DFT results

At the MACE-MPA-0 (machine-learned potential) level, LuSbO4 (P2/c) shows a polycrystalline shear modulus in the Voigt-Reuss-Hill approximation of 67.82 GPa, a Hill-averaged Young's modulus of 174.1 GPa, a Poisson's ratio (Voigt–Reuss–Hill average) of 0.284, a polycrystalline longitudinal sound velocity of 5.364 km s⁻¹, a transverse sound velocity v_t of the polycrystalline aggregate of 2.947 km s⁻¹ and a θ_D^el of 418.3 K. According to EAM (force field), monoclinic Zr2Co2NiPd (C2/m) has a polycrystalline shear modulus in the Voigt-Reuss-Hill approximation of 55.01 GPa, a Hill-averaged Young's modulus of 148.6 GPa, a Poisson's ratio (Voigt–Reuss–Hill average) of 0.351, a polycrystalline longitudinal sound velocity of 5.283 km s⁻¹, a transverse sound velocity v_t of the polycrystalline aggregate of 2.534 km s⁻¹ and a θ_D^el of 343.7 K. At the PET-MAD-S 1.6+D3(BJ) (machine-learned potential) level, orthorhombic Na2LiTlI4 (Cmmm) shows a polycrystalline shear modulus in the Voigt-Reuss-Hill approximation of 9.33 GPa, a Hill-averaged Young's modulus of 24.09 GPa, a highest phonon frequency at q = 0 for the cell used in the calculation of 204.3 cm^-1, a Poisson's ratio (Voigt–Reuss–Hill average) of 0.291, a polycrystalline longitudinal sound velocity of 2.565 km s⁻¹ and a transverse sound velocity v_t of the polycrystalline aggregate of 1.391 km s⁻¹. According to r²SCAN, In3Al2N5 (I-4m2) has a polycrystalline shear modulus in the Voigt-Reuss-Hill approximation of 75.59 GPa, a Hill-averaged Young's modulus of 196.8 GPa, a second-order elastic constant C11 of 293.5 GPa, a second-order elastic constant C12 of 67.42 GPa and a second-order elastic constant C13 of 137.9 GPa.